one-shot HSE06 on r2SCAN+rVV10 orbitals and geometries run on free-standing (-111) slab of monoclinic (P21/c) HfO2 with 6 cation layers, with 2 H2O taken up on each face, doped with 2 N for O and 1 O vacancy per 44 Å² cell, dopants in the middle layers (remark: not checked against measurements) finished: dopant solution energy referenced to NH3 (taken up) and H2O (released) = 3.044 eV per N